Simulation summary

α-cristobalite SiO2(101) surface with 4.9 single silanol groups/nm², reaction O-SiH3* + MeOH → O-SiH2(OMe)* + H2 (co-reactant's ligand exchange; following O-H* + SiH3(NiPr2) → O-SiH3* + HNiPr2; the grafted Si is bonded to one O of the surface), 1.63 nm² surface cell
functional: HSE06-D3(BJ)//r2SCAN+rVV10 with a ωB97M-V cluster correction
remark: not checked against measurements
adsorption energy E_ads of the reactant (negative = exothermic): -0.74 eV
energy of reaction ΔE_r (reactants and products both separated): -1.25 eV
ΔE (separated reactants → adsorbed products, before desorption): -1.31 eV
desorption energy of the gas-phase product: 0.07 eV

monoclinic HfO2 (P2_1/c), silicon-scandium pair (Si_Hf–Sc_Hf), charge -2, spin 1/2, about C1 symmetry, nucleus: O with 1 Si at 1.68 Å and 2 Hf at 2.11 to 2.19 Å, 1.68 Å from the atom with the most spin
functional: DFT-HSE06
smallest-magnitude principal value of the ¹⁷O hyperfine tensor: -56.6 MHz
principal component of A(¹⁷O) with the second-largest magnitude: -58.0 MHz
oxygen-17 hyperfine interaction tensor eigenvalue farthest from zero: -82.7 MHz
core-polarization contribution to the ¹⁷O isotropic hyperfine coupling constant: 5.29 MHz